Simulation summary

When ordered MgZr₀.₅Ti₀.₅O₃ [No. 107] is calculated with DFT-PBEsol (remark: without LO-TO splitting), the highest phonon wavenumber at q = 0 (without LO–TO splitting) is 835 cm^-1. When Al₂In₂N₃Sb [No. 156] (biaxial ε_∥ = -1%, (0001) plane) is calculated with r2SCAN+D3(BJ), the DOS within ~0.2 eV of E_F is 0.118 states/eV per atom, the elastic strain energy is 3.154 meV/atom and the avg. in-plane stress (+ = tension) is -3.003 GPa. We ran rVV10 on CdSnS₂ [No. 6] (fixed SnZnS₂ cell) and found that its softest optical mode frequency at q = 0 (negative if unstable) is 38.38 cm^-1. When RuNiAl2 [P4/mmm] (+2.4% uniaxial strain along [001]) is calculated with DFT-PBEsol, the density of states at the Fermi energy is 0.352 states/eV per atom, the Fermi-surface average of v_F is 5.365 10⁵ m/s, the elastic strain energy is 5.608 meV/atom and the tension-positive uniaxial stress is 5.732 GPa. When ordered Hf₀.₅Zr₀.₅O₂ [No. 65] is calculated with DFT-PBE (remark: doubtful: it includes the strain energy of another functional's geometry), the energy relative to the P21/c phase is 0.55 meV/atom. When MgCdGa4O8 [F-43m] (-2% uniaxial strain along [110]) is calculated with DFT-PBEsol, the calculated E_g^dir is 2.239 eV. We ran MACE-MPA-0 (machine-learned potential) on AlIn₂AsSb₂ [No. 156] (biaxial ε_∥ = +0.8%, (0001) plane) and found that its mean atomic volume is 32 Å^3/atom. We ran DFT-PBE on ordered Cd₀.₅Hg₀.₅Te [No. 160] and found that its mean atomic volume is 37 Å^3/atom.